r2SCAN on HSE06 geometries gives Mg on Ga's site next to interstitial F in wurtzite GaN (P63mc) (charge -1, spin 1/2, about Cs symmetry, nucleus: Ga with 4 N at 1.95 to 1.96 Å, 2.7 Å from the atom with the most spin) (remark: the isotropic part lacks core polarization; in a test radical the isotropic part was over 25% off the all-electron value) an isotropic hf interaction constant a of ⁶⁹Ga of -24.5 MHz and a b(⁶⁹Ga) (axial hf term, A∥ = a + 2b) of 0.62 MHz.